Simulation summary

When Mg5S2Te3 in I-4m2 (+5.4% shear strain between [110] and [001]) is calculated with PBEsol (remark: without LO-TO splitting), the ω_max(Γ) is 331 cm-1.

We ran rVV10 on TaSn2S2Se4 in P3m1 (remark: without LO-TO splitting) and found that its ω_max(Γ) is 309 cm-1.